compound  system  functional  remark  result
amorphous InZnO_x (In/Zn = 1/1)  O atom (bonded to 2 In and 1 Zn; to 3 In and 1 Zn without the defect; 3.03 Å from the defect) at an O vacancy with one H 2.2 Å away (charge -1; as H on metal; the missing O was bonded to 2 In and 1 Zn; the metals nearest to the vacant site are In at 1.6 Å, In at 1.8 Å, Zn at 2.3 Å, In at 3.2 Å and In at 3.3 Å)  LAK on r²SCAN geometries  such values missed their lab check; a learned potential made the glass; the structure isn't a minimum in HSE06; it may ionize in a larger cell; metals trap two of the electrons, and in HSE06 such forms are almost never as stable as charge +1  NQCC C_Q for ¹⁷O 3.02 MHz
amorphous In-Ga oxide (In:Ga = 1:5)  O atom (bonded to 2 Ga; 1.76 Å from the defect) at interstitial H (charge +1; as a hydroxyl; nearest metals Ga at 2.5 Å, Ga at 2.6 Å, In at 2.7 Å, Ga at 3.2 Å and Ga at 3.4 Å)  LAK on r²SCAN geometries  such values missed their lab check; a learned potential made the glass; includes a lasting rearrangement of the glass  NQCC C_Q for ¹⁷O 4.48 MHz
amorphous GaZnO_x (Ga/Zn = 2/1)  O atom (bonded to 2 Ga and 1 Zn at 1.82 to 2.03 Å), melt-quench model no. 7, without defects  r²SCAN  such values missed their lab check; a learned potential made the glass  NQCC C_Q for ¹⁷O 5.39 MHz; asymmetry η_Q of the quadrupole coupling tensor 0.26
amorphous phase of In-Ga-Zn-O with 2:3:1 cation stoichiometry  O atom (bonded to 1 In, 2 Ga and 1 Zn; to 2 In and 2 Zn without the defect; 2.87 Å from the defect) at interstitial H (charge -1; as H on metal; nearest metals Zn at 1.7 Å, Zn at 2.0 Å, In at 2.4 Å, In at 2.8 Å and Ga at 3.6 Å)  LAK on r²SCAN geometries  such values missed their lab check; a learned potential made the glass; usually not the lowest form at this charge; includes a lasting rearrangement of the glass  NQCC C_Q for ¹⁷O 3.76 MHz
amorphous GaZnO_x (Ga/Zn = 1/5)  O atom (bonded to 1 Ga and 3 Zn; 3.12 Å from the defect) at an O vacancy holding one H (charge +1; as H on metal; the missing O was bonded to 1 Ga and 3 Zn; nearest metals Zn at 1.7 Å, Zn at 2.1 Å, Zn at 2.2 Å, Ga at 3.0 Å and Zn at 3.4 Å)  LAK on r²SCAN geometries  such values missed their lab check; a learned potential made the glass; the sign means little, as η is near 1  NQCC C_Q for ¹⁷O -0.83 MHz
amorphous GaZnO_x (Ga/Zn = 1/1)  O atom (bonded to 2 Ga and 2 Zn; 3.10 Å from the defect) at an O vacancy (charge +2; the missing O was bonded to 1 Ga and 2 Zn; nearest metals Zn at 1.9 Å, Ga at 2.4 Å, Zn at 2.4 Å, Ga at 2.7 Å and Zn at 2.8 Å)  LAK on r²SCAN geometries  such values missed their lab check; a learned potential made the glass  NQCC C_Q for ¹⁷O -2.16 MHz
amorphous In-Ga-Zn oxide (In:Ga:Zn = 3:1:1)  O atom (bonded to 3 In and 1 Zn; 2.66 Å from the defect) at an O vacancy holding one H (charge +1; as H on metal; the missing O was bonded to 3 In and 1 Zn; nearest metals In at 2.1 Å, In at 2.2 Å, Zn at 2.6 Å, In at 2.7 Å and Zn at 2.9 Å)  LAK on r²SCAN geometries  such values missed their lab check; a learned potential made the glass  NQCC C_Q for ¹⁷O -1.02 MHz
amorphous InGaO_x (In/Ga = 2/1)  O atom (bonded to 2 In and 2 Ga; 3.95 Å from the defect) at interstitial H (charge +1; as a hydroxyl; nearest metals In at 2.5 Å, In at 2.7 Å, In at 2.7 Å, In at 2.8 Å and In at 2.9 Å)  LAK on r²SCAN geometries  such values missed their lab check; a learned potential made the glass  NQCC C_Q for ¹⁷O 2.66 MHz
non-crystalline InGaZnO₄ formed by cooling at 3 kelvin per picosecond  O atom (bonded to 1 In, 1 Ga and 1 Zn; 2.60 Å from the defect) at an O vacancy holding two H (charge 0; as two H on metals; the missing O was bonded to 2 In and 2 Zn; nearest metals In at 2.0 Å, Zn at 2.0 Å, Zn at 2.2 Å, In at 2.7 Å and Ga at 3.3 Å)  LAK on r²SCAN geometries  such values missed their lab check; a learned potential made the glass  NQCC C_Q for ¹⁷O 4.38 MHz
amorphous InZnO_x (In/Zn = 5/1)  O atom (bonded to 4 In; 3.62 Å from the defect) at interstitial H (charge -1; as a hydroxyl; nearest metals Zn at 2.5 Å, Zn at 2.7 Å, In at 2.8 Å, In at 2.8 Å and In at 2.9 Å)  HSE06 on r²SCAN geometries  such values missed their lab check; a learned potential made the glass; it may ionize in a larger cell; metals trap two of the electrons, and in HSE06 such forms are almost never as stable as charge +1  NQCC C_Q for ¹⁷O -1.73 MHz
amorphous In-Ga-Zn oxide (In:Ga:Zn = 5:1:6)  O atom (bonded to 1 In and 3 Zn; 2.82 Å from the defect) at two interstitial H from a split H2 (charge 0; as one H on metal and a hydroxyl; the metals nearest to either H are Zn at 1.7 Å, Zn at 1.8 Å, In at 2.7 Å, Zn at 2.7 Å and Zn at 2.7 Å)  r²SCAN  such values missed their lab check; a learned potential made the glass  NQCC C_Q for ¹⁷O -2.26 MHz; asymmetry η_Q of the quadrupole coupling tensor 0.51
amorphous InZnO_x (In/Zn = 1/2)  O atom (bonded to 2 In and 2 Zn; 2.86 Å from the defect) at an O vacancy holding one H (charge +1; as H on metal; the missing O was bonded to 1 In and 3 Zn; nearest metals Zn at 1.9 Å, Zn at 1.9 Å, In at 2.4 Å, Zn at 2.8 Å and In at 3.0 Å)  LAK on r²SCAN geometries  such values missed their lab check; a learned potential made the glass; includes a lasting rearrangement of the glass  NQCC C_Q for ¹⁷O -2.92 MHz
amorphous In-Zn oxide (In:Zn = 1:5)  O atom (bonded to 1 In and 3 Zn; to 1 In and 2 Zn without the defect; 2.71 Å from the defect) at interstitial H (charge +1; as a hydroxyl; nearest metals Zn at 2.2 Å, Zn at 2.4 Å, Zn at 2.6 Å, Zn at 2.7 Å and In at 2.8 Å)  LAK on r²SCAN geometries  such values missed their lab check; a learned potential made the glass  NQCC C_Q for ¹⁷O 2.34 MHz
amorphous phase of In-Ga-Zn-O with 5:1:3 cation stoichiometry  O atom (bonded to 2 In and 2 Zn; 3.65 Å from the defect) at an O vacancy holding two H (charge +2; as one H on metal and a hydroxyl; the missing O was bonded to 2 In and 2 Zn; nearest metals In at 1.9 Å, Zn at 2.1 Å, Zn at 2.2 Å, In at 2.6 Å and Zn at 3.7 Å)  r²SCAN  such values missed their lab check; a learned potential made the glass  NQCC C_Q for ¹⁷O 2.42 MHz; asymmetry η_Q of the quadrupole coupling tensor 0.54
amorphous InGaO_x (In/Ga = 1/1)  O atom (bonded to 2 In and 2 Ga; to 1 In and 2 Ga without the defect; 3.08 Å from the defect) at an O vacancy (charge +2; the missing O was bonded to 3 In; nearest metals In at 2.7 Å, In at 2.7 Å, Ga at 2.8 Å, In at 2.9 Å and In at 3.2 Å)  r²SCAN  such values missed their lab check; a learned potential made the glass  NQCC C_Q for ¹⁷O 3.83 MHz; asymmetry η_Q of the quadrupole coupling tensor 0.40
amorphous InZnO_x (In/Zn = 1/3)  O atom (bonded to 1 In and 3 Zn; 3.56 Å from the defect) at an O vacancy (charge +2; the missing O was bonded to 1 In and 4 Zn; nearest metals Zn at 2.0 Å, Zn at 2.1 Å, Zn at 2.3 Å, In at 2.4 Å and Zn at 3.0 Å)  r²SCAN  such values missed their lab check; a learned potential made the glass; includes a lasting rearrangement of the glass  NQCC C_Q for ¹⁷O 2.91 MHz; asymmetry η_Q of the quadrupole coupling tensor 0.55
amorphous In-Ga oxide (In:Ga = 1:2)  O atom (bonded to 1 In and 2 Ga; 3.64 Å from the defect) at interstitial H (charge +1; as a hydroxyl; nearest metals Ga at 2.4 Å, In at 2.6 Å, Ga at 3.1 Å, Ga at 3.2 Å and In at 3.2 Å)  LAK on r²SCAN geometries  such values missed their lab check; a learned potential made the glass; includes a lasting rearrangement of the glass  NQCC C_Q for ¹⁷O 4.61 MHz
amorphous In-Ga-Zn oxide (In:Ga:Zn = 4:2:3)  O atom (bonded to 3 In and 1 Zn; 3.39 Å from the defect) at an O vacancy with one H 3.5 Å away (charge -1; as H on metal; the missing O was bonded to 3 In and 1 Zn; the metals nearest to the vacant site are In at 1.9 Å, In at 2.2 Å, In at 2.2 Å, In at 2.4 Å and Zn at 2.9 Å)  r²SCAN  such values missed their lab check; a learned potential made the glass; it may ionize in a larger cell; metals trap two of the electrons, and in HSE06 such forms are almost never as stable as charge +1  NQCC C_Q for ¹⁷O 0.78 MHz; asymmetry η_Q of the quadrupole coupling tensor 0.36
In₂O₃ in the amorphous state  O atom (bonded to 4 In; 2.87 Å from the defect) at interstitial H (charge +1; as a hydroxyl; nearest metals In at 2.5 Å, In at 2.6 Å, In at 2.7 Å, In at 2.8 Å and In at 2.9 Å)  HSE06 on r²SCAN geometries  such values missed their lab check; a learned potential made the glass  NQCC C_Q for ¹⁷O -3.02 MHz
amorphous In-Ga-Zn oxide (In:Ga:Zn = 2:1:3)  O atom (bonded to 2 In and 2 Zn at 2.04 to 2.16 Å), defect-free, quenched sample 5  HSE06 on r²SCAN geometries  such values missed their lab check; a learned potential made the glass  NQCC C_Q for ¹⁷O 3.58 MHz
amorphous InGaO_x (In/Ga = 3/1)  O atom (bonded to 4 In at 2.09 to 2.41 Å), melt-quench model no. 8, without defects  HSE06 on r²SCAN geometries  such values missed their lab check; a learned potential made the glass; the sign means little, as η is near 1  NQCC C_Q for ¹⁷O 3.18 MHz
amorphous Ga-Zn oxide (Ga:Zn = 5:1)  O atom (bonded to 3 Ga; 3.88 Å from the defect) at an O vacancy holding one H (charge +1; as H on metal; the missing O was bonded to 2 Ga and 1 Zn; nearest metals Ga at 1.8 Å, Ga at 2.2 Å, Zn at 2.4 Å, Ga at 2.9 Å and Ga at 3.1 Å)  r²SCAN  such values missed their lab check; a learned potential made the glass  NQCC C_Q for ¹⁷O 6.04 MHz; asymmetry η_Q of the quadrupole coupling tensor 0.12
amorphous In-Ga-Zn oxide (In:Ga:Zn = 1:1:4)  O atom (bonded to 1 In, 1 Ga and 2 Zn; 1.63 Å from the defect) at an O vacancy (charge +2; the missing O was bonded to 1 Ga and 3 Zn; nearest metals Ga at 1.8 Å, Zn at 2.0 Å, Zn at 2.3 Å, Zn at 2.5 Å and Ga at 2.9 Å)  LAK on r²SCAN geometries  such values missed their lab check; a learned potential made the glass  NQCC C_Q for ¹⁷O 1.58 MHz
amorphous phase of In-Ga-Zn-O with 1:4:1 cation stoichiometry  O atom (bonded to 2 Ga and 1 Zn; 3.43 Å from the defect) at interstitial H (charge -1; as H on metal; nearest metals Zn at 1.7 Å, In at 1.8 Å, Ga at 2.8 Å, Ga at 2.9 Å and Ga at 3.4 Å)  LAK on r²SCAN geometries  such values missed their lab check; a learned potential made the glass; usually not the lowest form at this charge  NQCC C_Q for ¹⁷O 4.91 MHz